First-principles data

1. H2O2 + SiH2(SiH3)2 reaction yielding H2O + SiH2(SiH3)(OSiH3) in water, undissociated solutes at 1 mol L⁻¹ in pure water, no explicit solvent molecules: DLPNO-CCSD(T)/CBS//B3LYP-D4 plus ωB97M-V/SMD solvation (remark: checked against only a few measurements) ΔG of reaction (25 °C) -498.5 kJ/mol
2. H2O + SiH(SiH3)(OSiH3)2 reaction yielding SiH(OH)(OSiH3)2 + SiH4 in water, undissociated solutes at 1 mol L⁻¹ in pure water, no explicit solvent molecules: DLPNO-CCSD(T)/CBS//B3LYP-D4 plus ωB97M-V/SMD solvation (remark: checked against only a few measurements) ΔG of reaction (25 °C) -127.8 kJ/mol
3. aqueous HF + Sn(OH)3(OIn(OH)2(H2O)) reaction that gives InF(OH)2(H2O) + Sn(OH)4, undissociated solutes at 1 mol L⁻¹ in pure water, no explicit solvent molecules: ωB97M-V/C-PCM//B3LYP-D4 (remark: checked against only a few measurements) ΔG of reaction (25 °C) -36.3 kJ/mol
4. reaction between HF and Sc(OH)2(OScF2(H2O))(H2O) in water yielding ScF3(H2O) and Sc(OH)3(H2O), undissociated solutes at 1 mol L⁻¹ in pure water, no explicit solvent molecules: LC-ωPBE-D3(BJ)/SMD//B3LYP-D4 (remark: checked against only a few measurements; the continuum hydrates HF too weakly) ΔG of reaction (25 °C) -29.2 kJ/mol
5. aqueous H2O + P(O)(OH)2(OB(OH)2) reaction that gives H3PO4 + B(OH)3, undissociated solutes at 1 mol L⁻¹ in pure water, no explicit solvent molecules: LC-ωPBE-D3(BJ)/SMD//B3LYP-D4 (remark: checked against only a few measurements) ΔG of reaction (25 °C) -18.0 kJ/mol
6. the aqueous reaction HF + Al(OH)2(NHAl(OH)2(H2O))(H2O) → Al(OH)2(NH2)(H2O) + AlF(OH)2(H2O), undissociated molecules at 1 mol/L in pure water, no explicit solvent: r2SCAN-D4/SMD//B3LYP-D4 (remark: checked against only a few measurements; the continuum hydrates HF too weakly) ΔG of reaction (25 °C) -89.3 kJ/mol
7. transformation of Sb(OH)2(OSb(OH)2) into P(O)(OH)2(OSb(OH)2) by aqueous H3PO4 with Sb(OH)3 as the by-product, undissociated solutes at 1 mol L⁻¹ in pure water, no explicit solvent molecules: LC-ωPBE-D3(BJ)/SMD//B3LYP-D4 (remark: checked against only a few measurements) ΔG of reaction (25 °C) -24.0 kJ/mol
8. aqueous HF + Sn(OH)3(OGa(OH)2(H2O)) reaction that gives GaF(OH)2(H2O) + Sn(OH)4, undissociated solutes at 1 mol L⁻¹ in pure water, no explicit solvent molecules: DLPNO-CCSD(T)/CBS//B3LYP-D4 plus ωB97M-V/SMD solvation (remark: checked against only a few measurements; the continuum hydrates HF too weakly) ΔG of reaction (25 °C) -38.8 kJ/mol
9. H2O + Si(GeH3)(SiH3)2(SiH2OH) reaction yielding SiH2(OH)2 + SiH(GeH3)(SiH3)2 in water, undissociated solutes at 1 mol L⁻¹ in pure water, no explicit solvent molecules: ωB97M-V/C-PCM//B3LYP-D4 (remark: checked against only a few measurements) ΔG of reaction (25 °C) -108.3 kJ/mol
10. the aqueous reaction Si(CH3)3(NHSiH3) + H2O → Si(OH)(CH3)3 + SiH3(NH2), undissociated molecules at 1 mol/L in pure water, no explicit solvent: DLPNO-CCSD(T)/CBS//B3LYP-D4 plus ωB97M-V/SMD solvation (remark: checked against only a few measurements) ΔG of reaction (25 °C) -37.3 kJ/mol
11. the aqueous reaction H2O + Si(GeH3)3(SiH2OH) → SiH2(OH)2 + SiH(GeH3)3, undissociated molecules at 1 mol/L in pure water, no explicit solvent: PBE0-D3(BJ)/SMD//B3LYP-D4 (remark: checked against only a few measurements) ΔG of reaction (25 °C) -81.1 kJ/mol
12. CH3C(O)OOH + SiH(OSiH3)3 reaction yielding CH3COOH + Si(OH)(OSiH3)3 in water, undissociated solutes at 1 mol L⁻¹ in pure water, no explicit solvent molecules: LC-ωPBE-D3(BJ)/SMD//B3LYP-D4 (remark: checked against only a few measurements) ΔG of reaction (25 °C) -448.0 kJ/mol
13. the aqueous reaction CH3C(O)OOH + Ge(OH)3(GeH3) → CH3COOH + Ge(OH)3(OGeH3), undissociated molecules at 1 mol/L in pure water, no explicit solvent: ωB97M-V/SMD//B3LYP-D4 (remark: checked against only a few measurements) ΔG of reaction (25 °C) -367.4 kJ/mol, reaction energy (electronic, no ZPE or thermal corrections) -373.1 kJ/mol
14. Si(OH)(NH2)3 + H3PO4 reaction leading to NH3 + Si(OH)(NH2)2(OP(O)(OH)2) in an aqueous medium, undissociated solutes at 1 mol L⁻¹ in pure water, no explicit solvent molecules: PBE0-D3(BJ)/SMD//B3LYP-D4 (remark: checked against only a few measurements) ΔG of reaction (25 °C) -76.4 kJ/mol
15. aqueous HF + Si(OH)3(OAs(OH)2) reaction that gives As(OH)3 + SiF(OH)3, undissociated solutes at 1 mol L⁻¹ in pure water, no explicit solvent molecules: r2SCAN-D4/SMD//B3LYP-D4 (remark: checked against only a few measurements; the continuum hydrates HF too weakly) ΔG of reaction (25 °C) -45.8 kJ/mol
16. CH3C(O)OOH + Si(OH)2(GeH3)2 reaction yielding CH3COOH + Si(OH)2(GeH3)(OGeH3) in water, undissociated solutes at 1 mol L⁻¹ in pure water, no explicit solvent molecules: DLPNO-CCSD(T)/CBS//B3LYP-D4 plus ωB97M-V/SMD solvation (remark: checked against only a few measurements) ΔG of reaction (25 °C) -477.5 kJ/mol
17. H2O2 + SnH3(SiH3) reaction yielding H2O + SnH3(OSiH3) in water, undissociated solutes at 1 mol L⁻¹ in pure water, no explicit solvent molecules: PBE0-D3(BJ)/SMD//B3LYP-D4 (remark: checked against only a few measurements) ΔG of reaction (25 °C) -398.8 kJ/mol
18. Sn(OH)2(CH3)(OSn(OH)2(CH3)) → Sn(OH)2(CH3)(OC(O)(CH3)) step in water (CH3COOH consumed, Sn(OH)3(CH3) produced), undissociated solutes at 1 mol L⁻¹ in pure water, no explicit solvent molecules: r2SCAN-D4/SMD//B3LYP-D4 (remark: checked against only a few measurements) ΔG of reaction (25 °C) -15.1 kJ/mol
19. reaction between H2O2 and Zn(OH)(OIn(OH)2(H2O))(H2O)2 in water yielding In(OH)2(OOH)(H2O) and Zn(OH)2(H2O)2, undissociated solutes at 1 mol L⁻¹ in pure water, no explicit solvent molecules: LC-ωPBE-D3(BJ)/SMD//B3LYP-D4 (remark: checked against only a few measurements) ΔG of reaction (25 °C) 77.2 kJ/mol
20. HBr + GaCl2(AsH2)(H2O) reaction yielding AsH3 + GaBrCl2(H2O) in water, undissociated solutes at 1 mol L⁻¹ in pure water, no explicit solvent molecules: DLPNO-CCSD(T)/CBS//B3LYP-D4 plus ωB97M-V/SMD solvation (remark: checked against only a few measurements) ΔG of reaction (25 °C) -58.2 kJ/mol
21. reaction between HF and Y(OH)2(OY(OH)2(H2O))(H2O) in water yielding YF(OH)2(H2O) and Y(OH)3(H2O), undissociated solutes at 1 mol L⁻¹ in pure water, no explicit solvent molecules: ωB97M-V/SMD//B3LYP-D4 (remark: checked against only a few measurements; the continuum hydrates HF too weakly) ΔG of reaction (25 °C) -29.6 kJ/mol, reaction energy (electronic, no ZPE or thermal corrections) -16.9 kJ/mol
22. H2O2 + GeH(OH)(GeH3)2 reaction yielding H2O + GeH(OOH)(GeH3)2 in water, undissociated solutes at 1 mol L⁻¹ in pure water, no explicit solvent molecules: ωB97M-V/SMD//B3LYP-D4 (remark: checked against only a few measurements) ΔG of reaction (25 °C) 4.1 kJ/mol, reaction energy (electronic, no ZPE or thermal corrections) -8.0 kJ/mol
23. aqueous HCl + W(O)2(OH)(OW(O)2(OH)) reaction that gives W(O)2Cl(OH) + W(O)2(OH)2, undissociated solutes at 1 mol L⁻¹ in pure water, no explicit solvent molecules: LC-ωPBE-D3(BJ)/SMD//B3LYP-D4 (remark: checked against only a few measurements) ΔG of reaction (25 °C) 3.3 kJ/mol
24. reaction H2O + [Si(O)(OH)2(OSiH3)]⁻ → SiH3(OH) + [Si(O)(OH)3]⁻ in aqueous solution, undissociated solutes at 1 mol L⁻¹ in pure water, no explicit solvent molecules: r2SCAN-D4/SMD//B3LYP-D4 (remark: checked against only a few measurements) ΔG of reaction (25 °C) 7.2 kJ/mol
25. SiH2(CH3)(SiH2OH) + H2O2 reaction yielding SiH2(CH3)(OSiH2OH) + H2O in water, undissociated solutes at 1 mol L⁻¹ in pure water, no explicit solvent molecules: LC-ωPBE-D3(BJ)/SMD//B3LYP-D4 (remark: checked against only a few measurements) ΔG of reaction (25 °C) -537.9 kJ/mol
26. the aqueous reaction HF + H3FO6Si4 (SMILES F[Si]12O[SiH]3O[SiH](O[SiH](O3)O1)O2) → H4F2O6Si4 (SMILES O[SiH]1O[SiH]2O[SiH](O1)O[Si](F)(F)O2), undissociated molecules at 1 mol/L in pure water, no explicit solvent: DLPNO-CCSD(T)/CBS//B3LYP-D4 plus ωB97M-V/SMD solvation (remark: checked against only a few measurements; the continuum hydrates HF too weakly) ΔG of reaction (25 °C) -84.5 kJ/mol
27. transformation of Mo(O)2(OH)(OMo(O)2(OH)) into S(O)2(OH)(OMo(O)2(OH)) by aqueous H2SO4 with Mo(O)2(OH)2 as the by-product, undissociated solutes at 1 mol L⁻¹ in pure water, no explicit solvent molecules: ωB97M-V/SMD//B3LYP-D4 (remark: checked against only a few measurements) ΔG of reaction (25 °C) 17.0 kJ/mol, reaction energy (electronic, no ZPE or thermal corrections) 21.6 kJ/mol
28. aqueous reaction H2O + H8O13Si8 (SMILES O[Si]12O[SiH]3O[SiH]4O[SiH]5O[SiH](O3)O[SiH](O[SiH](O5)O[SiH](O4)O1)O2) → H10O14Si8 (SMILES O[SiH]1O[SiH]2O[SiH]3O[SiH](O1)O[SiH]1O[SiH](O3)O[SiH](O2)O[Si](O)(O)O1), undissociated solutes at 1 mol L⁻¹ in pure water, no explicit solvent molecules: ωB97M-V/C-PCM//B3LYP-D4 (remark: checked against only a few measurements) ΔG of reaction (25 °C) 21.6 kJ/mol
29. NH3 + GeH2(GeH3)2 reaction yielding H2 + GeH(NH2)(GeH3)2 in water, undissociated solutes at 1 mol L⁻¹ in pure water, no explicit solvent molecules: ωB97M-V/SMD//B3LYP-D4 (remark: checked against only a few measurements) ΔG of reaction (25 °C) 34.4 kJ/mol, reaction energy (electronic, no ZPE or thermal corrections) 38.1 kJ/mol
30. HF + SiH(OH)2(SiH3) reaction yielding SiHF(OH)2 + SiH4 in water, undissociated solutes at 1 mol L⁻¹ in pure water, no explicit solvent molecules: ωB97M-V/SMD//B3LYP-D4 (remark: checked against only a few measurements; the continuum hydrates HF too weakly) ΔG of reaction (25 °C) -168.2 kJ/mol, reaction energy (electronic, no ZPE or thermal corrections) -161.4 kJ/mol
31. the aqueous reaction SiF(SiH3)3 + NH3 → HF + Si(NH2)(SiH3)3, undissociated molecules at 1 mol/L in pure water, no explicit solvent: DLPNO-CCSD(T)/CBS//B3LYP-D4 plus ωB97M-V/SMD solvation (remark: checked against only a few measurements; the continuum hydrates HF too weakly) ΔG of reaction (25 °C) 64.6 kJ/mol
32. HF + Si(OH)3(NHSiF3) reaction yielding SiF4 + Si(OH)3(NH2) in water, undissociated solutes at 1 mol L⁻¹ in pure water, no explicit solvent molecules: PBE0-D3(BJ)/SMD//B3LYP-D4 (remark: checked against only a few measurements; the continuum hydrates HF too weakly) ΔG of reaction (25 °C) -40.6 kJ/mol